DFT results

amorphous InGaZnO4, O atom (bonded to 2 In, 1 Ga and 1 Zn; 3.42 Å from the defect) at an O vacancy (charge 0; the missing O was bonded to 2 In and 1 Zn; nearest metals Zn at 1.7 Å, In at 1.8 Å, In at 2.2 Å, Zn at 2.7 Å and Zn at 3.1 Å) by r2SCAN meta-GGA (remark: not checked against measurements; a learned potential made the glass; with the core hole its sign may differ) → initial-state contribution to the O 1s binding energy shift from the average over O atoms in the defect-free film 0.17 eV, change in the atom's initial-state O 1s binding energy on introducing the defect 0.06 eV